DFT results

Task: estimate the r2SCAN result for V_O–N complex near the a-SiO2/a-InGaZnO4 interface, model 2 (in the amorphous InGaZnO4, 3.2 Å away from interface 1) (remark: one site in one model; not checked against measurements).
Answer: E_bind of N (isolated-atom reference, positive = stable against loss of the atom), same charge +1 with and without the atom 3.74 eV, E_bind of N (isolated-atom reference, positive = stable against loss of the atom), same charge 0 with and without the atom 4.43 eV and energy released on binding a free N atom, with the Fermi level at the conduction-band minimum of amorphous InGaZnO4 5.68 eV